- tetragonal InGaP₂(112) [zincblende (110)]/tetragonal ZnSnP₂(110) interface, coincidence cell 3: r2SCAN+rVV10 with dielectric-dependent hybrid r2SCAN band edges (remark: not checked against measurements) VBM of the film relative to the substrate -0.06 eV, CBM of the film relative to the substrate 0.05 eV
- cubic LaRh₂(100)/monoclinic La₂Si₂O₇(011): r2SCAN+rVV10 with HSE06 band edges (remark: this method failed a lab check: a barrier's change between two metals on one substrate) electron injection barrier 2.25 eV, hole injection barrier 4.69 eV
- film of hexagonal Ti₃Al(0001) on tetragonal Ta₅Si₃(101): r2SCAN+rVV10 ideal work of separation 4.35 J m-2, shortest interfacial contact distance 2.61 Å, ΔΦ (film relative to the substrate) 0.16 eV
- I-42d AgInS2(101) on I-42d ZnSiAs2(101), fit 2: r2SCAN+rVV10 (remark: this method missed its lab check) VBM of the film relative to the substrate -0.16 eV, CBM of the film relative to the substrate -0.69 eV
- film of cubic ZnGa₂O₄(110) on orthorhombic GdScO₃(001): r2SCAN+rVV10 ideal work of separation 2.60 J m-2, shortest interfacial contact distance 1.82 Å
- Y₃Au₂ on a Si(001) substrate: r²SCAN interfacial energy per unit area (γ_int) -0.28 J m-2
- amorphous Al0.6Be0.4O1.3 on 4H-SiC: r²SCAN (remark: a learned potential made the glass) dielectric layer mass density 2.639 g/cc, gate dielectric optical permittivity ε_opt 2.576
- film of hexagonal CdS(101̄0) on rhombohedral CrGeTe₃(0001): r2SCAN+rVV10 ideal work of separation 0.35 J m-2, shortest interfacial contact distance 3.23 Å, interfacial dipole 0.78 eV
- film of cubic Ni₃Ge(110) on tetragonal TiAlN₂(001) [rock salt (100)]: r2SCAN+rVV10 ideal work of separation 3.50 J m-2, shortest interfacial contact distance 1.92 Å, ΔΦ (film relative to the substrate) 2.86 eV
- P63/mmc MoTe2(0001) on F-43m SiC(111)B: r2SCAN+rVV10 with HSE06 band edges VBM of the film relative to the substrate 0.07 eV, CBM of the film relative to the substrate -0.94 eV
- film of orthorhombic Rh₂O₃(001) on cubic Sc₂O₃(110): r2SCAN+rVV10 ideal work of separation 1.41 J m-2, shortest interfacial contact distance 1.99 Å, interfacial dipole 2.13 eV
- Al occupying the Si site at the junction of C49 TiSi₂(131) with Si(111), 1.3×10¹⁴ cm⁻²: r²SCAN (remark: an idealized interface; this method failed its lab check) E(impurity at interface) − E(impurity in bulk Si) -1.25 eV, ΔE_seg from C49-TiSi₂ -0.13 eV, transfer energy of the impurity from bulk Si to bulk C49-TiSi₂ -1.13 eV, change in n-type Schottky barrier height (doped − undoped) -0.07 eV